compound  symmetry  case  theory  remark  surface energy [J/m²]
tetragonal AgGaS₂  -  (110) surface plane  r²SCAN  -  0.46
SrMg2F6  P-31m  (11-22) surface  r²SCAN  -  0.71
CuMn2Te4  Fd-3m  (100) surface  r²SCAN  -  0.34
TiV4W  F-43m  (311) surface  r²SCAN  -  2.65
Dy3GaS6  Cmc21  (131) surface  r²SCAN  -  0.70
Tb3In5S12  P21/m  (215) surface  r²SCAN  perhaps lowered by a distortion  0.63
LaSe₂  P2₁/c  (112̄) surface plane  r²SCAN  -  0.59
defect pyrochlore CsW₂O₆  -  (311) surface plane  r²SCAN  -  0.66
ZrAuGa  P-6m2  (10-13) surface  GGA-PBEsol  -  1.70
Ir₂InB₂  I4/mmm  (103) surface plane  r²SCAN  -  1.29
hexagonal Pd2Ge  P-62m  (10-11) surface  r²SCAN+rVV10  -  1.69
CoCuAl₃  P3m1  (101̄0) surface plane, nonmagnetic calculation  r²SCAN  -  1.73
ordered Zr₀.₇₅Ti₀.₂₅O₂  I4̄2m  (110) surface plane  r²SCAN+rVV10  -  1.82
CuNb₂Te₄  Pm  (101̄) surface plane  r²SCAN+rVV10  -  0.48
Heusler Fe₂TiGa  -  (210) surface plane  r²SCAN  perhaps lowered by a distortion  1.86
Zr₅Au₃  P4/mmm  (001) surface plane  r²SCAN  -  1.49
La₃As₂Te  P3̄m1  (101̄2) surface plane  r²SCAN  -  0.60
BaIn₂Te₄  Cccm  (021) surface plane  r²SCAN+rVV10  may be polar  0.46
YRhGe₂  Cmcm  (110) surface plane  r²SCAN  perhaps lowered by a distortion  1.22
Na₇Cd₅  C2/m  (111) surface plane  r²SCAN+rVV10  -  0.42
Hf4N3  R-3m  (10-14) surface  GGA-PBEsol  -  2.27
alpha-KNO₃  Pnma  (210) surface plane  r²SCAN+rVV10  -  0.25
Mn2Pd5Cu  I4/mmm  (110) surface  r²SCAN  -  1.67
TiMoN₂  Pmmn  (012) surface plane  r²SCAN  -  2.20
La2Mn2O3Se2  I4/mmm  (103) surface  r²SCAN  -  0.79
KHg(OCN)3  Pnma  (210) surface  r²SCAN  -  0.13
Pt₅B₂  C2/m  (111) surface plane  r²SCAN  -  1.22
MgAg3Sn  P21/m  (20-1) surface  r²SCAN  -  0.66
Ba3Ag3Cd8  Immm  (123) surface  r²SCAN  -  0.58
SrGa₁₂O₁₉ magnetoplumbite  -  (101̄3) surface plane  r²SCAN+rVV10  may be polar  2.04
Zr8C3O2  C2/m  (310) surface  r²SCAN  -  1.93
LaMg2P2  P-3m1  (10-13) surface  GGA-PBEsol  -  0.85